Calculated properties

RbYHgTe3 (Cmcm)
functional: DFT-r2SCAN
total magnetic moment per atom: 0.00 μB per atom

ScIr3 (P4/mmm)
functional: DFT-r2SCAN
total magnetic moment per atom: 0.00 μB per atom

Cs2TaCl6 (Fm-3m)
functional: r²SCAN+rVV10
total magnetic moment per atom: 0.11 μB per atom

Hf2TcOs (Fm-3m)
functional: DFT-r2SCAN
total magnetic moment per atom: 0.00 μB per atom

EuYbAg2Sb2 (P3m1)
functional: DFT-r2SCAN
total magnetic moment per atom: 1.17 μB per atom

Li2MgF4 (C2/m)
functional: r²SCAN+U
total magnetic moment per atom: 0.00 μB per atom

Tl2Ra2O5 (Ima2)
functional: DFT-r2SCAN
total magnetic moment per atom: 0.00 μB per atom

HfTiTaB6 (P63/mmc)
functional: DFT-r2SCAN
total magnetic moment per atom: 0.00 μB per atom

MnRu3C (Pm-3m)
functional: DFT-PBE
total magnetic moment per atom: 0.61 μB per atom

Cs4TaS4I (Pmc21)
functional: DFT-r2SCAN
total magnetic moment per atom: 0.00 μB per atom

MgMn2(BO3)2 (P21212)
functional: DFT-r2SCAN
total magnetic moment per atom: 0.00 μB per atom

Ni2Al2O5 (C2/m)
functional: r²SCAN+U
total magnetic moment per atom: 0.00 μB per atom

HgUF6 (P42/m)
functional: r²SCAN+U
remark: the magnetic order is undecided
total magnetic moment per atom: 0.25 μB per atom

La2NiFeO6 (P21/c)
functional: DFT-r2SCAN
total magnetic moment per atom: 0.00 μB per atom

K2Ni2CoF9 (Cmmm)
functional: r²SCAN+U
total magnetic moment per atom: 0.00 μB per atom

vacancy-ordered double perovskite Rb2SnCl6 (Fm-3m)
functional: HSEsol
total magnetic moment per atom: 0.00 μB per atom

ThCo2Ni3 (P6/mmm)
functional: DFT-r2SCAN
total magnetic moment per atom: 0.00 μB per atom

Na3SbO4 (P2/c)
functional: DFT-r2SCAN
total magnetic moment per atom: 0.00 μB per atom

WCo2Ir4Ga (P4/mmm)
functional: DFT-r2SCAN
total magnetic moment per atom: 0.00 μB per atom

YCl3 (P63/mmc)
functional: r²SCAN+rVV10
total magnetic moment per atom: 0.00 μB per atom

LaPt3B (Pm-3m)
functional: DFT-PBE
total magnetic moment per atom: 0.00 μB per atom

CrPaTcO6 (P312)
functional: r²SCAN+U
total magnetic moment per atom: 0.00 μB per atom

Na3AgCu2O6 (C2/m)
functional: r²SCAN+rVV10
total magnetic moment per atom: 0.00 μB per atom

Sc3PbB (Pm-3m)
functional: DFT-r2SCAN
total magnetic moment per atom: 0.00 μB per atom